Calculated properties

At the HSE06 level, an O3≡Si• dangling bond near the SiO2/Si0.75Ge0.25(110) interface, with the Si0.75Ge0.25 pseudomorphically strained to Si (4.3 Å into the amorphous SiO2 from interface 2, total charge 0, reaction: Si• + H2 → Si-H + H) (remark: one path at one site in one model; this method missed its lab check) shows an energy at the top of the minimum-energy path relative to the unreacted neutral dangling bond and isolated H2 of 0.60 eV and a ΔE of reaction, isolated reactants to isolated products of 0.28 eV.

According to HSE06, an N(Ga)2(Al) dangling-bond defect near the interfaces of SiO2 with the polar faces of Al0.25Ga0.75N (0.8 Å into the Al0.25Ga0.75N from interface 2, the N face, (000-1), of Al0.25Ga0.75N against SiO2, total charge 0, reaction: N• + H2 → N-H + H) (remark: one path at one site in one model; not checked against measurements) has an energy at the top of the minimum-energy path relative to the unreacted neutral dangling bond and isolated H2 of 0.64 eV, an energy change from the isolated neutral dangling bond and gaseous H2 to the final state of -0.12 eV and a ΔE of reaction, isolated reactants to isolated products of -0.43 eV.

According to RPBE, Ge_db (back-bonded to three O) near the interface of a nitrided GeO2 film on a Ge(001) substrate (5.1 Å into the amorphous GeO2 from interface 1, total charge 0, reaction: Ge• + H2 → Ge-H + H) (remark: one path at one site in one model; a doubtful saddle; no saddle lies above both ends; not checked against measurements) has an energy at the top of the minimum-energy path relative to the unreacted neutral dangling bond and isolated H2 of 1.56 eV.

At the LC-ωPBE level, an N-Ga3 dangling bond near the polar GaN/SiO2 interfaces (0.8 Å into the GaN from interface 2, the N face, (000-1), of GaN against SiO2, total charge 0, reaction: N• + H2 → N-H + H) (remark: one path at one site in one model; not checked against measurements) shows an energy at the top of the minimum-energy path relative to the unreacted neutral dangling bond and isolated H2 of 0.75 eV, an energy change from the isolated neutral dangling bond and gaseous H2 to the final state of -0.20 eV and a ΔE of reaction, isolated reactants to isolated products of -0.48 eV.

At the RPBE level, a near-interface C dangling bond backed by three Si, Al2O3 on 4H-SiC(0001) (1.0 Å into the 4H-SiC from interface 2, the C face, (000-1), of 4H-SiC against Al2O3, total charge 0, reaction: among the atoms of C• + H2, a step that breaks C-H and Al-H and forms C-H, Al-H and Al-H) (remark: one path at one site in one model; a more direct path may be much lower; an end point may not be fully relaxed; more than one step, with one saddle converged; the same calculation in HSE06 missed its lab check) shows an energy at the top of the minimum-energy path relative to the unreacted neutral dangling bond and isolated H2 of 1.96 eV.

At the HSE06 level, a twofold-coordinated N with a dangling bond (bonded to two Si) near the Si3N4/Si(001) interface (3.5 Å into the amorphous Si3N4 from interface 2, total charge 0, reaction: N• + H2 → N-H + H) (remark: one path at one site in one model; the released atom ends up bonded, not free; not checked against measurements) shows an energy at the top of the minimum-energy path relative to the unreacted neutral dangling bond and isolated H2 of 0.71 eV and a ΔE of reaction, isolated reactants to isolated products of -0.32 eV.

According to LC-ωPBE, an Ga3≡N• dangling bond near the HfO2/GaN(0001) interface (1.1 Å into the GaN from interface 2, the N face, (000-1), of GaN against HfO2, total charge 0, reaction: N• + H2 → N-H + H) (remark: one path at one site in one model; the released atom ends up bonded, not free; may include a change elsewhere in the stack; not checked against measurements) has an energy at the top of the minimum-energy path relative to the unreacted neutral dangling bond and isolated H2 of 0.85 eV, an energy change from the isolated neutral dangling bond and gaseous H2 to the final state of -0.60 eV and a ΔE of reaction, isolated reactants to isolated products of -0.16 eV.

At the HSE06 level, an N-Ga3 dangling bond near the polar GaN/Si3N4 interfaces (0.9 Å into the GaN from interface 2, the N face, (000-1), of GaN against Si3N4, total charge 0, reaction: N• + H2 → N-H + H) (remark: one path at one site in one model; the released atom ends up bonded, not free; not checked against measurements) shows an energy at the top of the minimum-energy path relative to the unreacted neutral dangling bond and isolated H2 of 0.83 eV, an energy change from the isolated neutral dangling bond and gaseous H2 to the final state of -0.36 eV and a ΔE of reaction, isolated reactants to isolated products of -0.21 eV.

According to RPBE, a Si dangling bond (backed by three Si, a centre of the Pb family) near the interface of Si4O5N2 on Si(001) (0.9 Å into the Si from interface 1, total charge 0, reaction: Si• + H2 → Si-H + H) (remark: one path at one site in one model; the released atom ends up bonded, not free; the same calculation in HSE06 missed its lab check) has an energy at the top of the minimum-energy path relative to the unreacted neutral dangling bond and isolated H2 of 1.09 eV, an energy change from the isolated neutral dangling bond and gaseous H2 to the final state of 0.83 eV and a ΔE of reaction, isolated reactants to isolated products of 1.55 eV.

At the r2SCAN+rVV10 level, a Si dangling bond with three Si back-bonds in the near-interface region of Si(001) covered by HfSiO4 (0.5 Å into the Si from interface 2, the lower (001) face of Si against HfSiO4, total charge 0, reaction: Si• + H2 → Si-H + H) (remark: one path at one site in one model; the released atom ends up bonded, not free; an end point may not be fully relaxed; more than one step, with one saddle converged; the same calculation in HSE06 missed its lab check) shows an energy at the top of the minimum-energy path relative to the unreacted neutral dangling bond and isolated H2 of 1.00 eV.

At the RPBE level, an unsaturated Ga bond with As_2O back-bonds near the interface of Al2O3 on cation-terminated In0.5Ga0.5As(001) (0.5 Å into the In0.5Ga0.5As from interface 2, the lower cation-terminated (001) face of In0.5Ga0.5As against Al2O3, total charge 0, reaction: Ga• + H2 → Ga-H + H) (remark: one path at one site in one model; the released atom ends up bonded, not free; no saddle lies above both ends; not checked against measurements) shows an energy at the top of the minimum-energy path relative to the unreacted neutral dangling bond and isolated H2 of 1.40 eV.

According to LC-ωPBE, a near-interface Ga dangling bond backed by three N, Si3N4 on the polar faces of Al0.25Ga0.75N (0.6 Å into the Al0.25Ga0.75N from interface 1, the metal face, (0001), of Al0.25Ga0.75N against Si3N4, total charge 0, reaction: Ga• + H2 → Ga-H + H) (remark: one path at one site in one model; the released atom ends up bonded, not free; an end point may not be fully relaxed; more than one step, with one saddle converged; not checked against measurements) has an energy at the top of the minimum-energy path relative to the unreacted neutral dangling bond and isolated H2 of 1.15 eV.

At the r2SCAN level, a near-interface Si dangling bond backed by three C, SiO2 on 4H-SiC(1-100) (0.3 Å into the 4H-SiC from interface 2, total charge 0, reaction: Si• + H2 → Si-H + H) (remark: one path at one site in one model; a doubtful saddle; no saddle lies above both ends; the same calculation in HSE06 missed its lab check) shows an energy at the top of the minimum-energy path relative to the unreacted neutral dangling bond and isolated H2 of 0.87 eV.